Simulation summary

| Crystal | Case | Theory | Remark | C_Q(¹⁷O) [MHz] |
|---|---|---|---|---|
| amorphous-phase InGaZnO4 | O atom (bonded to 1 In and 2 Ga; 3.51 Å from the defect) at interstitial H (charge -1; as a hydroxyl; nearest metals Ga at 2.6 Å, Zn at 2.6 Å, Zn at 2.7 Å, In at 3.0 Å and Ga at 3.2 Å) | HSE06 on r²SCAN geometries | such values missed their lab check; a learned potential made the glass; it may ionize in a larger cell; metals trap two of the electrons, and in HSE06 such forms are almost never as stable as charge +1; includes a lasting rearrangement of the glass | 5.24 |